crystal & system & functional & remark & grafting energy per molecule from the vapour onto the ungrafted surface (favourable when negative) [eV] \\
\hline
bare Cu(111) surface & ordered monolayer of the alkyne C10H18 (R-C≡CH → RCC* + ½ H2, R = octyl), 4.55 molecules per nm², 1 per cell & optB88-vdW on rev-vdW-DF2 geometries & not checked against measurements & -1.51 \\